Calculated properties

GaAlO<sub>3</sub> (P2<sub>1</sub>/m) by HSE06 (remark: without LO-TO splitting) -> highest zone-center phonon frequency 839 cm-1
AgCo2Al3 (P4/mmm) by PET-OMAD-S (machine-learned potential) (remark: without LO-TO splitting) -> highest zone-center phonon frequency 375 cm-1